bare non-crystalline InGaZnO₄, surface Zn atom (bonded to 3 O, and to Cl of the adsorbate; 1.7 Å below the adsorbate-free surface's top heavy atom) beside intact adsorbed GaCl3, coverage 0.86 per nm² by r2SCAN ΔSCF on r2SCAN+rVV10 geometries (remark: its lab check passed, but had no case like this; one small patch, and a learned potential made the glass; partly dissociated, with a bond stretched by over 18%; its calibration, in a metal, may not carry over) -> core-level Zn 2p3/2 binding energy (from the vacuum level of the adsorbate-free surface, calibrated to one measured line) 1027.57 eV
hydroxylated wurtzite ZnO(0001) (5.6 bridging OH/nm²), surface Zn atom (bonded to 4 O; 1.3 Å below the adsorbate-free surface's top heavy atom; one of 2 alike) beside reacted acetylacetone (enol) (split into C5H7O2 (on Zn) and H (on O)), coverage 0.92 per nm² by HSE06 ΔSCF on r2SCAN+rVV10 geometries (remark: the slab has an unscreened polarization field; the slab's own field lowers the top's lines by roughly 0.2 eV against the substrate's; its calibration, in a metal, may not carry over; other products may be lower) -> core-level Zn 2p3/2 binding energy (from the vacuum level of the adsorbate-free surface, calibrated to one measured line) 1024.59 eV